First-principles data

BaPd2Al5(010) surface [Immm, no. 71], 14.6 Å thick film; BEEF-vdW (remark: doubtful: it includes the strain energy of another functional's geometry); γ_surf 1.2 J/m²
Ba2As(100) surface [I4/mmm, no. 139], 7.4 Å thick film; HSE06 (remark: doubtful: it includes the strain energy of another functional's geometry); γ_surf 0.4 J/m²
YAlSi(110) surface [I4_1md, no. 109], 4.3 Å thick film; HSE06 (remark: doubtful: it includes the strain energy of another functional's geometry); γ_surf 1.2 J/m²
TiAlN(100) surface [I-4m2, no. 119], 4.2 Å thick film; PET-MAD-S 1.6 (machine-learned potential); γ_surf 1.2 J/m²
Sc3Ir2Zn(101) surface [P4/mmm, no. 123], 12.1 Å thick film; MACE-MPA-0 (machine-learned potential); γ_surf 1.8 J/m²
Ga4NP2Sb(11-20) surface [P3m1, no. 156], 5.7 Å thick film; HSE06 (remark: doubtful: it includes the strain energy of another functional's geometry); γ_surf 0.3 J/m²
Zr10Ga6N(11-20) surface [P-31m, no. 162], 8.1 Å thick film; BEEF-vdW (remark: doubtful: it includes the strain energy of another functional's geometry); γ_surf 1.9 J/m²
Al2PAs [R-3m], (11-20) surface, 3.6 Å film; PET-OMAD-S (machine-learned potential); γ_surf 0.6 J/m²
TiRhPtZn(100) surface [I-4m2, no. 119], 8.0 Å thick film; HISS (remark: doubtful: it includes the strain energy of another functional's geometry); γ_surf 2.5 J/m²
Cs2VF4(100) surface [I4/mmm, no. 139], 8.5 Å thick film; r2SCAN (remark: not the ground state); γ_surf 0.4 J/m²
ZrTaC2 [C2/m], (010) surface, 6.4 Å film; BLYP (remark: doubtful: it includes the strain energy of another functional's geometry); γ_surf 2.8 J/m²
Ag2HgSiSeTe3(010) surface [Cm, no. 8], 4.4 Å thick film; PBEsol; γ_surf 0.3 J/m²
ScAu2AgGa2(11-20) surface [P-3m1, no. 164], 4.4 Å thick film; SOGGA (remark: doubtful: it includes the strain energy of another functional's geometry); γ_surf 1.2 J/m²
NiCu2Sn4(010) surface [C2/m, no. 12], 4.1 Å thick film; HSE06 (remark: doubtful: it includes the strain energy of another functional's geometry); γ_surf 0.8 J/m²
EuPtGe [P213], (001) surface, 12.9 Å film; HISS (remark: doubtful: it includes the strain energy of another functional's geometry); γ_surf 1.2 J/m²
Ba2Y2O5(010) surface [C2/m, no. 12], 6.4 Å thick film; LDA (remark: doubtful: it includes the strain energy of another functional's geometry); γ_surf 1.1 J/m²
MgLa3Zn4(10-10) surface [R-3m, no. 166], 4.4 Å thick film; HSE06 (remark: doubtful: it includes the strain energy of another functional's geometry); γ_surf 0.9 J/m²
Zr4AuGe(101) surface [P4/mcc, no. 124], 4.2 Å thick film; PET-OMat-S (machine-learned potential); γ_surf 1.5 J/m²
CoSe2 [C2/m], (001) surface, 8.0 Å film; HSE03 (remark: doubtful: it includes the strain energy of another functional's geometry); γ_surf 0.8 J/m²
ZrCu2Ga(110) surface [Fm-3m, no. 225], 8.7 Å thick film; r2SCAN; γ_surf 1.7 J/m²
ScPd2Ga(10-10) surface [P6_3/mmc, no. 194], 11.1 Å thick film; r2SCAN+SOC (remark: doubtful: it includes the strain energy of another functional's geometry); γ_surf 1.8 J/m²
Y2LuScO6 [P-6m2], (11-20) surface, 7.2 Å film; PBEsol; γ_surf 1.3 J/m²
epsilon-Ti2N(001) surface [P4_2/mnm, no. 136], 6.0 Å thick film; r2SCAN; γ_surf 2.9 J/m²
Zr4PtSi(101) surface [P4/mcc, no. 124], 6.2 Å thick film; r2SCAN; γ_surf 1.9 J/m²
Fr2N2Br(010) surface [C2/m, no. 12], 7.4 Å thick film; PBEsol; γ_surf 0.1 J/m²
PrRh2Si2 [I4/mmm], (100) surface, 6.1 Å film; PBEsol+U+SOC (remark: doubtful: it includes the strain energy of another functional's geometry); γ_surf 2.0 J/m²
Ta4Pt5Zn(101) surface [P4/mmm, no. 123], 11.1 Å thick film; HISS (remark: doubtful: it includes the strain energy of another functional's geometry); γ_surf 2.9 J/m²
PdAuIn2(10-10) surface [P-3m1, no. 164], 7.3 Å thick film; r2SCAN+SOC (remark: doubtful: it includes the strain energy of another functional's geometry); γ_surf 0.8 J/m²
R-Nb2O5(010) surface [C2/m, no. 12], 3.8 Å thick film; PBEsol; γ_surf 0.6 J/m²
CoAl3(100) surface [P4_2/mnm, no. 136], 15.5 Å thick film; PET-OMat-S (machine-learned potential); γ_surf 1.8 J/m²
rock salt AmP(110) surface, 10.0 Å thick film; PBEsol; γ_surf 1.4 J/m²
YHfN2 [R-3m], (11-20) surface, 8.2 Å film; HSE06 (remark: doubtful: it includes the strain energy of another functional's geometry); γ_surf 2.7 J/m²